{"formula": "thermal ALD of Mo on Mo(111) from MoO2(acac)2, then O2, then H2", "case": "doses: 10 Pa for 2 s then 100 Pa for 10 s then 100 Pa for 10 s, with 5 s purges, acac: acetylacetonate", "xc": "a mean-field microkinetic model on r²SCAN+rVV10//rev-vdW-DF2 (worse than guessing on published processes)", "remark": "this model missed its lab check; the precursor already loosens a ligand as it lands; the model has no sink for the precursor's carbon, so any that stays limits growth; a real surface may go on oxidising; saturation is unsure, as dense layers rebuild the surface; no growth of Mo, with solid MoO2 favoured; that may be false, as this functional puts deposition too far uphill", "net Mo atom uptake per ALD cycle at 100 °C [atoms/nm²]": 0.00, "net Mo atom uptake per ALD cycle at 200 °C [atoms/nm²]": 0.00, "net Mo atom uptake per ALD cycle at 300 °C [atoms/nm²]": 0.00}
{"formula": "cubic InP", "sg": "F-43m, cubic", "case": "In_{P} center, charge +2, spin 1, about C3v symmetry, nucleus: P with 4 In at 2.54 to 2.59 Å, 3.99 Å from the atom with the most spin, mean of 3 alike", "xc": "HSE06", "remark": "the ground state is unsure", "net unpaired spin inside the atomic Voronoi polyhedron [electrons]": 0.045, "s-orbital spin population in the atom's PAW sphere [electrons]": 0.002, "p-projected spin magnetization within the atom's PAW sphere [electrons]": 0.023, "d contribution to the site's PAW-sphere spin magnetisation [electrons]": 0.001}
{"formula": "a-Ga-Zn-O (cation ratio Ga:Zn = 1:5)", "case": "O atom (of a hydroxyl; neighbours Zn at 1.95 Å (which has 4 O), Zn at 2.00 Å (4 O); H at 0.983 Å; 0.98 Å from the defect) at interstitial H (charge +1; as a hydroxyl; nearest metals Zn at 2.4 Å, Zn at 2.6 Å, Zn at 3.1 Å, Ga at 3.1 Å and Zn at 3.1 Å)", "xc": "LAK with a full core hole on r²SCAN geometries", "remark": "such values missed their lab check; a learned potential made the glass", "shift in the O K-edge absorption threshold with respect to the same atom without the defect [eV]": 1.75, "E_centroid(with defect) − E_centroid(without defect) for the same atom's O K-edge absorption [eV]": 0.78}
{"formula": "H-terminated diamond(100)-(2×1) with one H per dimer atom", "case": "etch step (*C)2(*CH)CH + OH(g) → (*C)2(*CH)C• + H2O(g) (OH• taking H), cell area 1.01 nm²", "xc": "HSE06-D3(BJ)//r²SCAN+rVV10", "remark": "this method missed its lab check on barriers; no saddle was found; semilocal DFT tends to lower or remove radicals' barriers; the barrier from the intact adsorbed state is unknown", "largest cumulative energy rise from any state to a later one on the reaction and desorption pathway [eV]": 0.31}
{"formula": "amorphous Ga2O3", "case": "Ga atom (with a share of the trapped electrons; neighbours O at 1.88, 1.88 and 1.97 Å; nearest metal Ga at 2.45 Å; 3.74 Å from the defect) at interstitial H (charge -1; as a hydroxyl; nearest metals Ga at 2.3 Å, Ga at 2.5 Å, Ga at 2.7 Å, Ga at 2.8 Å and Ga at 3.0 Å)", "xc": "HSE06 on r²SCAN geometries", "remark": "such values missed their lab check; a learned potential made the glass; metals trap two of the electrons; includes a lasting rearrangement of the glass", "C_Q(⁷¹Ga) [MHz]": 25.2, "electric-field-gradient (EFG) asymmetry η": 0.54}
{"formula": "GaAs(110) with OH and H coadsorbed one per site on all first-layer Ga and As atoms respectively", "case": "band of the Ga-O stretch of OH bonded to Ga (4 modes per cell) at the reacting site before the step O-H* + SiMe3(NMe2) → O-SiMe3* + HNMe2, simulation cell of 1.4 nm²", "xc": "GGA-PBEsol", "harmonic freq. (intensity-weighted avg.) [cm-1]": 614}
{"formula": "aqueous-phase oxidation of AlCl2(H2O)-AsH2 (a model cluster for AlAs) with Br2 at the Al-As bond", "case": "stepwise oxidation mechanism, 3 additional explicit waters, etchant concentration 1 mol/L", "xc": "ωB97M-V/C-PCM//B3LYP-D4", "remark": "this method missed its lab check; includes the metal's uptake of water; the metal may hold too few waters", "ΔG_RC relative to isolated reactants (T = 25 °C) [kJ mol⁻¹]": -6.9, "Gibbs energy of the intermediate relative to the separated reactants (with the bond whole and no new group other than water on the metal after the oxidant has split, 25 °C) [kJ/mol]": -253.7, "ΔG‡(TS2) with respect to the separated reactants for Al–As bond scission at 25 °C [kJ mol⁻¹]": -248.5, "Gibbs free energy of the product complex relative to the separated reactants at 25 °C [kJ mol⁻¹]": -297.3}
{"formula": "Ru(0001) (clean surface)", "case": "surface Ru atom (bonded to 9 Ru, and to W of the adsorbate; 0.1 Å below the adsorbate-free surface's top heavy atom) beside intact adsorbed W(NtBu)2(NMe2)2, surface coverage 0.63 nm⁻²", "xc": "RPBE ΔSCF on r²SCAN+rVV10 geometries", "remark": "its lab check passed, but had no case like this; partly dissociated, with a bond stretched by over 18%; at best metastable, as a reacted form is lower", "E_B(Ru 3d5/2) (E_F = 0, calibrated to one experimental line) [eV]": 279.77, "Ru 3d5/2 core-level shift with respect to the substrate line [eV]": -0.23}
{"formula": "zinc-blende ZnSe", "case": "Vac_{Zn} center, N↑ − N↓ equivalent to 1 μB at q = -1 and 0 μB at q = -2", "xc": "HISS", "remark": "such values missed their lab check", "ħω_eff, charge state q = -1, along the -1/-2 configuration coordinate [meV]": 12, "lattice relaxation energy in charge state -2, starting from the relaxed structure of charge state -1 [eV]": 0.48, "mean number of phonons emitted (Huang–Rhys factor) on relaxing in charge state -2 from the charge -1 geometry": 33, "ħω_eff, charge state q = -2, along the -1/-2 configuration coordinate [meV]": 14, "emission FWHM at 0 K for electron capture in charge state -1 [eV]": 0.21}
{"formula": "rutile GeO2 (P42/mnm) containing 2.2×10²¹ cm⁻³ substitutional F on O sites (3.12% site fraction)", "case": "neutral dopants in a periodic supercell, undoped r2SCAN lattice parameters, without SOC", "xc": "LAK on r²SCAN geometries", "remark": "not checked against measurements", "VBM shift upon doping, with host-core alignment [eV]": -0.090, "spectral weight retained by the valence band edge [%]": 97, "F-projected weight of the valence-band edge [%]": 0.4, "dopant-induced CB edge shift (host-core reference) [eV]": -0.184, "unfolded weight at the conduction band edge E_c [%]": 98, "F contribution to the conduction band minimum [%]": 0.8}
{"formula": "V(110)/Ir(111) bcc/fcc interface", "case": "lowest layer listed first, 15 and 14 surface cells matched, strain within 1.8%, close-packed rows parallel", "xc": "r²SCAN", "remark": "an idealized interface", "interlayer separation d (lower V/upper Ir) [Å]": 2.13, "minimum interatomic distance d_min between the lower V slab and the upper Ir slab [Å]": 2.49}
{"formula": "TaAl3", "sg": "I4/mmm", "case": "D022 structure, under a constant hydrostatic pressure of 4 GPa, in tension along [001], other stresses relaxed, stress and strain counted from the hydrostatic state", "xc": "r²SCAN", "remark": "past the first instability in r2SCAN", "length of the most stretched Ta–Al bond at 17.5% tensile strain [Å]": 3.099, "length of the most stretched Ta–Al bond at 20% tensile strain [Å]": 3.140, "length of the most stretched Ta–Al bond at 22.5% tensile strain [Å]": 3.181, "length of the most stretched Ta–Al bond at 25% tensile strain [Å]": 3.222, "length of the most stretched Ta–Al bond at 27.5% tensile strain [Å]": 3.264, "length of the most stretched Ta–Al bond at 30% tensile strain [Å]": 3.306}